At the r2SCAN level, monoclinic Mg$_{4}$O$_{11}$Zn$_{7}$(100) surface (Cc) shows a γ$_{surf}$ of 1.52 J/m2.
At the r2SCAN level, Rb4U5O15 (P4/mmm) shows a maximum on-site magnetic moment of 0.93 Bohr magnetons and a magnetization of 0.03 T.
Measurements on SiO2 (α-quartz, P3121) find a formation enthalpy of -910.4 kJ/mol (single crystal, 298 K). According to r2SCAN+rVV10, monoclinic silicon dioxide (C2) has a formation enthalpy of -3.02 eV atom⁻¹.
At the r2SCAN+rVV10 level, rhombohedral Ca$_{2}$HfN$_{2}$ (R$\bar{3}$m) shows a formation enthalpy of -1.42 eV atom⁻¹.
At the r2SCAN level, tetragonal Ga$_{11}$Hf$_{4}$Zn(001) surface (P4mm) shows a γ$_{surf}$ of 1.28 J/m2.
According to r2SCAN, hexagonal PdSn$_{3}$Zr$_{5}$ (P6$_{3}$/mcm) has a G of 60 GPa and an elastic modulus (E) of 154 GPa.
At the r2SCAN level, orthorhombic Ga$_{2}$Nd$_{2}$O$_{7}$Sr (Cmcm) shows a formation enthalpy of -2.95 eV atom⁻¹.
According to r2SCAN, orthorhombic Fe$_{5}$Pt$_{3}$ (Cmmm) has a bulk modulus K of 201 GPa.
At the r2SCAN+rVV10 level, cubic iron diselenide (Pa$\bar{3}$) shows a G of 112 GPa and an elastic modulus (E) of 261 GPa.
At the DD-r2SCANH level, LiAlSiO4 (I-4) shows an energy by which the lowest direct gap exceeds the band gap with the DD-r2SCANH functional of 0.40 eV.
At the r2SCAN level, NiIn8Te6 (Fm-3m) shows a G of 12 GPa and an elastic modulus (E) of 33 GPa.
At the HSE06 with spin-orbit coupling where it matters, at 300 K level, Ba2(SO4)2·H2O (P3121) (carriers: electrons) shows a HSE06 electron DOS mass of 0.59 m_0.